Sc₃Pd₂Ni (P4/mmm, #123), neutral interstitial O (Oᵢ), supercell size: 24 atoms, reference: pure elements by HSE06 (remark: doubtful: it includes the strain energy of another functional's geometry) => defect formation energy -2.95 eV
Ti₂VSn (P4/mmm, #123), (110) surface plane, slab thickness = 4.7 Å by PBEsol => surface energy 1.67 J/m2
YHSe₂, neutral Se vacancy (VSe) (4-fold site) in a sheet, supercell size: 32 atoms, reference: pure elements by r2SCAN+D3(BJ)-ATM => defect formation energy 4.86 eV
BaMgAu₂Zn (I-4m2, #119), (100) surface plane, slab thickness = 4.3 Å by r2SCAN => surface energy 0.75 J/m2
UCoGe (Pnma, #62), (010) surface plane, slab thickness = 8.7 Å by BEEF-vdW (remark: doubtful: it includes the strain energy of another functional's geometry) => surface energy 1.47 J/m2
Ba₂HgAsSb (P2₁/m, #11), (100) surface plane, slab thickness = 15.3 Å by vdW-DF3-opt1 => computed smallest direct gap 0.320 eV
Nb4VIr5 (P4/mmm), (101) surface, 11.2 Å film by HISS (remark: doubtful: it includes the strain energy of another functional's geometry) => surface energy 3.08 J/m2
In₃Ga₂N₅ (Imm2, #44), neutral Ga vacancy (VGa), supercell size: 30 atoms, reference: pure elements by r2SCAN => defect formation energy 7.46 eV
GeSi₇ (P1, #1), neutral interstitial Ge (Geᵢ), 32-atom supercell, Si-rich conditions by PET-OMat-S (machine-learned potential) => defect formation energy 3.67 eV
Hf₃PtS₄Te₄ (P2/m, #10) by HSE06+D3(BJ) (remark: doubtful: it includes the strain energy of another functional's geometry) => energy of formation -1.00 eV/atom
Hf₄ZrSe₈Te₂ (Cm, #8), free-standing 2D crystal, N = 2 layers by HSE03 => computed smallest direct gap 0.314 eV
ZrICl (C2/m, #12), Br at the Cl position (BrCl), dopant: Br, 8.33% by HISS => computed widest gap near the Fermi level 1.196 eV, computed gap between filled and empty levels 1.196 eV